According to LDA (VWN), orthorhombic MoCu (space group Pmma, #51) has a calculated band gap of 0.00 eV.
According to HSE06, monoclinic ordered Na0.5Li1.5BeTe2 (space group Cm, #8) has a calculated band gap of 2.81 eV.
According to HSE12s+SOC, monoclinic Au3CuAg2 (space group C2/m, #12) (-1.5% uniaxial strain along [010]) has a calculated band gap of 0.00 eV.
When TeO2 (amorphous) is measured, the optical gap is 3.79 eV (bulk glass). At the r2SCAN level, monoclinic TeO2 (space group C2, #5) (remark: doubtful: it relaxed to a cell whose proportions differ from the given one's by over 8%) shows a calculated band gap of 3.43 eV.
According to optPBE-vdW, Ge3Sc2Se2Te4 (space group R3m) has a calculated band gap of 0.00 eV.
At the LDA level, tetragonal LiBeAs (space group P4/nmm, #129) (-3% biaxial strain in the (100) plane) shows a calculated band gap of 0.63 eV.
At the HSE06 level, Cd2Hg2SSe2Te (space group Amm2) shows a calculated band gap of 0.33 eV.
At the HSE06 level, orthorhombic Rh2PtCu3 (space group Amm2, #38) (+4.5% shear strain between [100] and [010]) shows a calculated band gap of 0.00 eV.
According to LDA, monoclinic InAl2NAs2 (space group Cm, #8) (on the lattice of InAl2NSb2) has a calculated band gap of 0.00 eV.
According to r2SCAN+SOC, K4Au4Se3S (space group Pm) has a calculated band gap of 2.13 eV.
According to PBEsol, cubic ordered Mg0.75Zn0.25S (space group P-43m, #215) has a calculated band gap of 2.86 eV.
According to LDA, Ti4NbC4 (space group I4/m) has a calculated band gap of 0.00 eV.
As measured, unstrained Cu3Sn (phase not stated) has a band gap of 0 eV (a metal, no gap). At the PBEsol+D3(BJ) level, Cu3Ti-type Cu3Sn (-1.2% biaxial strain in the (010) plane) shows a calculated band gap of 0.00 eV.
According to HSE06, monoclinic CsVBr6 (space group C2/m, #12) has a calculated band gap of 1.38 eV.
At the LDA level, triclinic Mg2Cd2Zn2Se3S3 (space group P1, #1) shows a calculated band gap of 1.63 eV.
At the SOGGA level, orthorhombic NbPd2 (space group Fmmm, #69) shows a calculated band gap of 0.00 eV.
At the GW (G₀W₀@PBEsol) level, Li3Zr3PdPt2Ga3 (space group Imm2) shows a calculated band gap of 1.40 eV.
According to rMS-RPBEl, Sc6BCSn2 (space group Fm-3m) has a calculated band gap of 0.00 eV.
At the TM level, rhombohedral Ga4BNP4 (space group R3m, #160) shows a calculated band gap of 0.00 eV.
At the r2SCAN0 level, InAlPSb (space group Pmm2) shows a calculated band gap of 1.74 eV.
At the HSE06 level, rhombohedral Na4ZnAs2 (space group R-3m, #166) shows a calculated band gap of 1.20 eV.
According to evGW0@r2SCAN, monoclinic Ba5AsP7 (space group Cm, #8) has a calculated band gap of 1.55 eV.
According to LMBJ, tetragonal ordered Sc0.5Ga0.5N (space group P4mm, #99) (on the lattice of ScAlN2) has a calculated band gap of 1.48 eV.
At the LDA level, tetragonal ordered Zn0.5Cd0.5O (space group P4/mmm, #123) (+3.6% uniaxial strain along [001]) shows a calculated band gap of 0.00 eV.